reaction SiH3N(CH3)2* → N(CH3)2* + SiH3* on Si-terminated MnP-type RhSi(011) (axes b < a < c) precovered with 3.8 CH2CHCH2 per nm², 1.58 nm² cell / harmonic transition-state theory on rev-vdW-DF2 (remark: this method missed its lab check on clean surfaces' barriers; the layer has a lower arrangement that the search missed; the layer rearranges into a higher form than its reference, and a lower one may exist; any barrier to entering the layer is left out; only an estimate, as no saddle converged; may be too fast, as any rise to the separated fragments isn't counted) / log10 of the reaction probability per collision from the gas (300 °C, if the layer doesn't block it) -1.8
gallium zinc oxide (amorphous, 2 Ga per 1 Zn), Ga atom (bonded to 4 O; 3.09 Å from the defect) at interstitial H (charge +1; as a hydroxyl; nearest metals Zn at 2.3 Å, Ga at 2.4 Å, Ga at 2.9 Å, Zn at 3.0 Å and Ga at 3.1 Å) / LAK on r2SCAN geometries (remark: such values missed their lab check; a learned potential made the glass; includes a lasting rearrangement of the glass) / quadrupole coupling C_Q of ⁷¹Ga -12.4 MHz
hydroxylated m-HfO2(-111) (2.3 terminal OH and 2.3 μ-OH per nm²), band of the C-H stretch of CH2 bonded to Al and C (the higher in wavenumber of 2 such; one mode per cell) at the reacting site after the step O-H* + AlEt3 → O-AlEt2* + C2H6, 1.3 nm² cell / rev-vdW-DF2 (remark: such values missed their lab check in r2SCAN+rVV10; the product may have lower forms) / harmonic wavenumber 2912 cm-1
bixbyite indium oxide, chromium dopant on an indium site, charge +2, spin 1/2, on the In site with 6 O at a mean 2.19 Å, about C2 symmetry, nucleus: In with 6 O at 2.09 to 2.37 Å, 3.86 Å from the atom with the most spin, mean of 2 alike / HSE06 / quadrupole coupling eQVzz/h of ¹¹⁵In -192 MHz / field-gradient asymmetry η 0.78 / net spin on the atom (in its Voronoi cell) 0.001 electrons / net s spin on the atom (in its PAW sphere) 0.001 electrons / net p spin on the atom (in its PAW sphere) 0.001 electrons
Ge(100)-p(2×2) (clean, buckled dimers), band of the umbrella of CH3 bonded to N (mixed with the antisymmetric deformation of CH3 bonded to N; 8 modes per cell) at the reacting site after the step Hf(NMe2)4 → Hf(NMe2)3* + NMe2*, 1.3 nm² cell / PBEsol (remark: not checked against measurements; another conformer than in r2SCAN+rVV10; the product may have lower forms; rough, from few k-points) / infrared intensity (per cell, summed over both in-plane directions) 290 km/mol
titanium carbide (TiC) in Fm-3m, #225, rhenium dopant on a titanium site / optB86b-vdW on r2SCAN geometries (remark: not checked against measurements) / solution energy (against bulk Re and bulk Ti) 1.87 eV
bare (0001)-oriented cobalt surface, ordered monolayer of the alkyne C20H38 (R-C≡CH → RCC* + ½ H2, R = octadecyl), 5.44 molecules per nm², 2 per cell / BEEF-vdW on rev-vdW-DF2 geometries (remark: this kind of calculation missed its lab check; such changes were mostly too negative) / change in work function on coating -1.21 eV
β-Si3N4(0001) with NH2 and NH coverages of 6.0 and 6.0 nm⁻², etch step (*N)2(*NH)Si(CH3) + HF(g) + H2O(g) → (*N)2(*NH)SiF + CH4(g) + H2O(g) (HF replacing CH3, with H2O as the proton's relay), 1.50 nm² cell / transition-state theory on RPBE//r2SCAN+rVV10 (remark: r2SCAN+rVV10 missed its lab check on barriers; a proton is already shared or passed in the adsorbed state) / log10 of the rate constant of crossing the barrier in s⁻¹ (from the adsorbed state, 25 °C) -20.8 / log10 of the rate constant of crossing the barrier in s⁻¹ (from the adsorbed state, 250 °C) -6.6 / log10 of the rate constant of crossing the barrier in s⁻¹ (from the adsorbed state, 600 °C) 1.0
niobium (Nb) in Im-3m, #229, C on an interstitial site at the 90° (edge) 1/2⟨111⟩ dislocation, Burgers vector 1/2⟨111⟩, line along ⟨112⟩, glide plane (110), one defect per 8.0 Å of line / r2SCAN on PBEsol geometries (remark: this method missed its lab check in other metals) / binding energy to the dislocation (positive if they attract) 0.34 eV
Cl diffusion along the Σ13 (431)[-111] symmetric tilt grain boundary in bcc Mo / r²SCAN (remark: this method missed its lab check) / activation energy including any defect formation (along [-111]) 0.80 eV / activation energy including any defect formation (along [2-57]) 2.51 eV / activation energy in the easiest direction minus the bulk's -2.27 eV / activation energy in the easiest direction minus the bulk's, plus the segregation energy -4.01 eV
free-standing HfO2 slab (parent phase: polar orthorhombic Pca21, orientation: (100), cation layers: 6), polar axis c, 1×2 cell, bare, doped with 1 Ta for Hf and 1 N for O per 51 Å² cell, dopants in the second cation layer / r2SCAN+rVV10 (remark: not checked against measurements; the doped film is only metastable) / mean change on doping in the bond vectors of cation layer 1 (counted from the face near the dopants) 0.08 Å / mean change on doping in the bond vectors of cation layer 2 (counted from the face near the dopants) 0.13 Å / mean change on doping in the bond vectors of cation layer 3 (counted from the face near the dopants) 0.05 Å / mean change on doping in the bond vectors of cation layer 4 (counted from the face near the dopants) 0.01 Å / mean change on doping in the bond vectors of cation layer 5 (counted from the face near the dopants) 0.01 Å / mean change on doping in the bond vectors of cation layer 6 (counted from the face near the dopants) 0.00 Å
amorphous In-Zn oxide (In:Zn = 1:5), Zn atom (bonded to 4 O at 1.94 to 2.03 Å) (the highest in coupling of 3 such), defect-free, quenched sample 6 / r2SCAN with semicore states (remark: such values missed their lab check; a learned potential made the glass) / quadrupole coupling C_Q of ⁶⁷Zn 27.7 MHz